* Bi$_2$Pd$_3$As in Cmc2$_1$: DFT (r2SCAN) shear modulus μ 26 GPa, E-modulus 72 GPa
* FeTiGe$_2$ in Pbam: DFT (r2SCAN) elongation of the equilibrium crystal shape 1.04, equilibrium morphology flatness 1.038, area fraction of the dominant facet family in the Wulff shape 25 %, average surface energy γ$_{avg}$ of the Wulff particle 1.41 J/m2, E$_f$ of a 5 nm nanoparticle -0.194 eV atom⁻¹, sphericity of the equilibrium crystal shape 0.95
* Mo3Ir5 in Amm2, (100) surface: RPA, on RPBE's structures CO adsorption energy E$_{ads}$ calculated within the random-phase approximation (RPA) -1.63 eV
* Zr2CAs in P63/mmc: DFT (r2SCAN) elongation of the equilibrium crystal shape 1.43, equilibrium morphology flatness 1, area fraction of the dominant facet family in the Wulff shape 47 %, average surface energy γ$_{avg}$ of the Wulff particle 1.60 J/m2, E$_f$ of a 5 nm nanoparticle -0.925 eV atom⁻¹, sphericity of the equilibrium crystal shape 0.93
* Ga$_5$As$_3$Te$_3$(010) surface in Cm: DFT (r2SCAN) ionization energy 5.30 eV
* V5Ge3 in I4/mcm, (100) surface: DFT (r2SCAN) surface energy 2.06 J/m2
* Hf$_3$Ge$_2$ in P4/mbm: DFT (r2SCAN) calculated density 12.09 g/cm3, energy relative to competing phases -15 meV atom⁻¹, cohesive energy (E$_{coh}$) 6.18 eV atom⁻¹, electronic density of states at the Fermi level N(E$_F$) 0.60 per eV per atom
* Zn$_5$Mg$_2$ in P6/mmm, spin-paired calculation: DFT (r2SCAN) mean atomic volume 16.1 Å^3/atom
* ZrMoMn in Imma, (211) surface: DFT (r2SCAN) surface energy 2.33 J/m2
* Bi$_2$ZnSr in I4/mmm, neutral missing bismuth atom, Bi-rich: r2SCAN+rVV10 E$_{form}$ 0.94 eV
* SnZnRb$_2$Se$_4$ in I$\bar{4}$2m: hybrid DFT (HSE06) computed direct gap E$_g$^dir 2.76 eV, computed band gap including spin-orbit coupling 2.62 eV
* MgCu2-type Al$_2$Sr(211) surface: DFT (r2SCAN) surface energy 0.84 J/m2
* USb$_2$O$_6$ in C2/m: r2SCAN+D4 exfoliation energy normalised by in-plane area 32.4 meV/Å²
* Al$_2$CaSe$_4$ in Fddd: an estimate of Ce³⁺'s light (r2SCAN+U ΔSCF and a learned potential's force constants, scaled to measurement) estimated Ce³⁺ 5d–4f photoluminescence (PL) energy 2.85 eV
* SnCa$_4$S$_5$ in I4/mmm: hybrid DFT (HSE06) computed band gap 0.71 eV
* Hg$_3$Rb$_2$Se$_4$ in Ibam: r2SCAN+rVV10 lowest formation energy of an A$_B$ + B$_A$ antisite defect pair 1.85 eV
* TaYSr$_2$O$_6$ in I4/m: DFT (r2SCAN) elongation of the equilibrium crystal shape 1.104, equilibrium morphology flatness 1, area fraction of the dominant facet family in the Wulff shape 31 %, average surface energy γ$_{avg}$ of the Wulff particle 1.26 J/m2, E$_f$ of a 5 nm nanoparticle -3.311 eV atom⁻¹, sphericity of the equilibrium crystal shape 0.93
* ScLa$_3$O$_6$ in R$\bar{3}$, neutral missing oxygen atom, O-rich: DFT (r2SCAN) E$_{form}$ 6.76 eV
* WRb$_2$O$_4$ in C2/m: hybrid DFT (HSE06) computed direct gap E$_g$^dir 6.31 eV
* Zn3TeSe2 in Cc, As on Se's site: the study of a defect (r2SCAN+rVV10, against HSE06's band edges, with one trapped carrier's self-interaction removed) defect formation energy at mid-gap under the most favorable growth conditions 0.11 eV
* TiGeO4 in I41md: r2SCAN+rVV10 net magnetization 0.00 Bohr magnetons per atom
* ZrNa$_2$Te$_3$(10$\bar{1}$) surface in C2/m: r2SCAN+rVV10 semi-local DFT electron affinity (EA) 3.94 eV, ionisation potential from a semi-local functional 4.88 eV
* Pd$_2$CaSi(211) surface in Pnma: DFT (r2SCAN) work function 3.77 eV
* MgCu$_2$SiSe$_3$S in Cm: DFT (r2SCAN) heat of formation -0.69 eV atom⁻¹